compound & space group & case & functional & remark & result \\
\hline
orthorhombic Cs₂HfSe₃ & #63 & no spin & DFT (PBE) & - & formation enthalpy -1.39 eV atom⁻¹ \\
tetragonal NdAgSe₂ & #113 & - & r²SCAN+rVV10 & 4f moments left out & total magnetic moment per atom 0.00 μ_B/atom \\